Task: estimate the r2SCAN+rVV10 result for C₁₆H₂₂O₁₄P₄Pr₂ [P1̄].
Answer: me* at 8° from b 0.92 m_e and effective mass of conduction electrons along a direction inclined 11° to the reciprocal lattice vector a* 1.8 m_e

Q: What does r²SCAN give for BP3N6 [P21/c]?
A: The average partial charge on boron by Bader partitioning is 2.31 e, the average partial charge on phosphorus by Bader partitioning is 3.64 e and the average partial charge on nitrogen by Bader partitioning is -2.20 e.

Task: estimate the r²SCAN result for Cr5RuRh6 [Immm].
Answer: ħω_p 3.94 eV, rms band velocity at the Fermi level 2.92 ×10⁵ m/s, resistivity–mean free path product (ρλ) 10.9 ×10⁻¹⁶ Ω m², ħω_p,min 3.75 eV, maximum plasma energy ħω_p 4.21 eV and product of bulk resistivity and mean free path (ρ0λ) along the optimal axis 9.28 ×10⁻¹⁶ Ω m²

Q: What does r²SCAN give for NaTi2V3O12 [R-3c]?
A: The formation energy relative to the convex hull is 0.0 meV per atom, the cohesive energy is 6.04 eV atom⁻¹ and the crystallographic density Dx is 2.93 g/cm3.

Task: estimate the r2SCAN+rVV10 result for TlOs₂O₂Cl₆ [C2/m].
Answer: formation energy from the elements -1.0 eV atom⁻¹

Q: What does r2SCAN+U give for K₂BaCu(NO₂)₆ (potassium barium hexanitrocuprate(II)) [Fmmm]?
A: The Cu magnetic moment is 0.57 μB.

Q: What does r²SCAN give for Ca₄InGe [C2/c]?
A: The crystallographic density Dx is 3.07 g/cm3.

Q: What does r2SCAN+rVV10 give for Ba₂YAg₅Se₆ [C2/m]?
A: The B/G is 2.54, the longitudinal sound velocity is 3.55 km/s, the transverse acoustic velocity is 1.80 km/s, the mean sound speed is 2.02 km/s, the T_Debye is 205 K and the minimum lattice thermal conductivity is 0.46 W/mK.

Task: estimate the r2SCAN+rVV10 result for AgAuI₂Cl₂ [C2/c].
Answer: electron effective mass m* (in-plane) 1.7 m_e, electron effective mass for density of states calculations 1.9 m_e, Nc at 300 K 6.4e+19 cm^-3, spacing of the two lowest CBs 0.16 eV, effective hole mass 2.2 m_e and in-plane hole effective mass 2.2 m_e

Task: estimate the r²SCAN result for Mg2Au9Zn [P4/mmm].
Answer: lightness (L*) 82, CIELAB a* 9, color parameter b* 8 and C* value in CIELAB color space 12

Q: What does r²SCAN give for BaCu₉Ge₄ [I4/mcm]?
A: The lightness (L*) is 84, the CIELAB a* is -3, the color parameter b* is 8 and the C* value in CIELAB color space is 9.

Task: estimate the r2SCAN+rVV10 result for AgBSe2 [P-1].
Answer: average partial charge on silver by Bader partitioning 0.29 e, average partial charge on boron by Bader partitioning 0.84 e and average partial charge on selenium by Bader partitioning -0.56 e

Q: What does r²SCAN give for Ti2NiIrCu2Al2 [P-4m2]?
A: The shortest Cu–Al distance is 2.57 Å, the shortest Ni–Al distance is 2.57 Å, the shortest Ti–Cu distance is 2.57 Å, the shortest Ti–Ni distance is 2.57 Å and the shortest Ti–Ir distance is 2.61 Å.

Q: What does r²SCAN give for beta-YbAlB₄?
A: The elastic modulus c44 is 107 GPa, the elastic modulus c55 is 103 GPa and the elastic modulus c66 is 221 GPa.

Task: estimate the r2SCAN+rVV10 result for In2U3Se6 [C2/m].
Answer: average partial charge on indium by Bader partitioning 0.65 e, average partial charge on uranium by Bader partitioning 1.85 e and average partial charge on selenium by Bader partitioning -1.14 e

Task: estimate the r²SCAN result for CrB (chromium monoboride) [Pnma].
Answer: ħω_p 2.43 eV, rms band velocity at the Fermi level 1.45 ×10⁵ m/s, resistivity–mean free path product (ρλ) 13.3 ×10⁻¹⁶ Ω m², ħω_p,min 2.30 eV, maximum plasma energy ħω_p 2.52 eV and product of bulk resistivity and mean free path (ρ0λ) along the optimal axis 12.3 ×10⁻¹⁶ Ω m²